First-principles data

| Crystal | Space group | System | Theory | Remark | Result |
|---|---|---|---|---|---|
| AuBe5-type UNi5 | - | +1.5% isotropic strain within the (111) plane | r2SCAN | - | lowest optical phonon at the zone centre (negative if imaginary) 87.20 cm⁻¹ |
| cubic V7Co | Im-3m, No. 229 | - | PET-OMat-S (machine-learned potential) | - | lowest optical phonon at the zone centre (negative if imaginary) 122.4 cm⁻¹ |
| orthorhombic CBrN | Pmmn, No. 59 | at 1.5 gigapascals | PET-OMat-S+D3(BJ) (machine-learned potential) | - | lowest optical phonon at the zone centre (negative if imaginary) 62.48 cm⁻¹ |
| tetragonal Fe4Ni3 | I4/mmm, No. 139 | - | EAM (force field) | doubtful: it relaxed to a cell whose proportions differ from the given one's by over 8% | lowest optical phonon at the zone centre (negative if imaginary) 115.8 cm⁻¹ |
| rhombohedral LaTaP2 | R-3m, No. 166 | - | r2SCAN | - | lowest optical phonon at the zone centre (negative if imaginary) 94.68 cm⁻¹ |
| cubic LaPd2Sb | Fm-3m, No. 225 | - | HSE06 | - | lowest optical phonon at the zone centre (negative if imaginary) 47.08 cm⁻¹ |
| Ca2OF2 | P-3m1 | - | LDA | - | lowest optical phonon at the zone centre (negative if imaginary) 164.8 cm⁻¹; mean electronic relative permittivity 2.950; long-wavelength refractive index (mean over directions) 1.718; birefringence (extraordinary less ordinary index) -0.062 |
| AgCuCoSn | Pmmm | +4.5% shear strain between [010] and [100] | r2SCAN | - | lowest optical phonon at the zone centre (negative if imaginary) 70.91 cm⁻¹ |
| rhombohedral CaZrN2 | R-3m, No. 166 | constrained to the SrZrN2 lattice | LDA | - | lowest optical phonon at the zone centre (negative if imaginary) 68.06 cm⁻¹ |
| rhombohedral Sr4CoAg3 | R-3m, No. 166 | - | PBEsol | not the ground state | lowest optical phonon at the zone centre (negative if imaginary) 47.40 cm⁻¹ |
| Cs2WCl4I2 | I4/mmm | - | PET-MAD-S 1.6 (machine-learned potential) | - | lowest optical phonon at the zone centre (negative if imaginary) 27.09 cm⁻¹ |
| orthorhombic Rb2CuBrCl2I | Amm2, No. 38 | - | PET-OMat-S (machine-learned potential) | not the ground state | lowest optical phonon at the zone centre (negative if imaginary) 33.32 cm⁻¹ |
| tetragonal Ba2ZnAg3Sn4 | P-4m2, No. 115 | - | PET-OMat-S (machine-learned potential) | - | lowest optical phonon at the zone centre (negative if imaginary) 18.51 cm⁻¹ |
| monoclinic K5BiO5 | C2/m, No. 12 | - | MACE-MPA-0 (machine-learned potential) | - | lowest optical phonon at the zone centre (negative if imaginary) -259.0 cm⁻¹ |
| monoclinic LiBiO2 | P2_1/m, No. 11 | - | MACE-MPA-0+D3(BJ) (machine-learned potential) | - | lowest optical phonon at the zone centre (negative if imaginary) 60.81 cm⁻¹ |
| V2ZrTaW4Si4 | Amm2 | - | PBEsol | - | lowest optical phonon at the zone centre (negative if imaginary) 85.69 cm⁻¹ |
| gamma′-TiNi3 | - | - | MEAM (force field) | - | lowest optical phonon at the zone centre (negative if imaginary) 174.4 cm⁻¹ |
| Ge | C2/m | - | Tersoff (force field) | - | lowest optical phonon at the zone centre (negative if imaginary) 68.19 cm⁻¹ |
| ZnHfO3 | R3c | - | PET-OMat-S (machine-learned potential) | - | lowest optical phonon at the zone centre (negative if imaginary) 55.83 cm⁻¹ |
| tetragonal SrAgTeCl | P4/nmm, No. 129 | - | PBEsol | - | lowest optical phonon at the zone centre (negative if imaginary) 21.57 cm⁻¹; mean electronic relative permittivity 7.173; long-wavelength refractive index (mean over directions) 2.678 |
| trigonal Ni3Au6Sn2Bi | P3m1, No. 156 | - | SevenNet-l3i5 (machine-learned potential) | - | lowest optical phonon at the zone centre (negative if imaginary) 16.22 cm⁻¹ |
| hexagonal TaCr2AlC2 | P6_3/mmc, No. 194 | - | PET-OMat-S (machine-learned potential) | - | lowest optical phonon at the zone centre (negative if imaginary) 48.02 cm⁻¹ |
| Zr3VC3N | R3m | - | PET-MAD-S 1.6 (machine-learned potential) | - | lowest optical phonon at the zone centre (negative if imaginary) 118.2 cm⁻¹ |
| tetragonal CaRuC | P4/nmm, No. 129 | - | HSE06 | - | lowest optical phonon at the zone centre (negative if imaginary) 88.76 cm⁻¹ |
| orthorhombic V2FeIr3 | Cmmm, No. 65 | - | PBEsol | - | lowest optical phonon at the zone centre (negative if imaginary) 68.57 cm⁻¹ |
| tetragonal Sc2MoO6 | I-42m, No. 121 | - | WC | - | lowest optical phonon at the zone centre (negative if imaginary) 99.90 cm⁻¹ |
| monoclinic PdNi5 | C2/m, No. 12 | - | EAM (force field) | - | lowest optical phonon at the zone centre (negative if imaginary) 105.1 cm⁻¹ |
| monoclinic C5FeO5 | C2/c, No. 15 | at 3 gigapascals | rVV10 | - | lowest optical phonon at the zone centre (negative if imaginary) 45.89 cm⁻¹ |
| hexagonal VCo6Ge6 | P6/mmm, No. 191 | - | PET-OMat-S (machine-learned potential) | - | lowest optical phonon at the zone centre (negative if imaginary) -97.54 cm⁻¹ |
| cubic TiCo4Cu | F-43m, No. 216 | - | r2SCAN | doubtful | lowest optical phonon at the zone centre (negative if imaginary) 135.1 cm⁻¹ |
| BeZn3S4 | P-43m | - | PBEsol | - | lowest optical phonon at the zone centre (negative if imaginary) 97.02 cm⁻¹; mean electronic relative permittivity 5.888; long-wavelength refractive index (mean over directions) 2.426; birefringence (extraordinary less ordinary index) 0.000 |
| cubic LiLuPtGe | F-43m, No. 216 | - | optB86b-vdW | - | lowest optical phonon at the zone centre (negative if imaginary) 127.5 cm⁻¹ |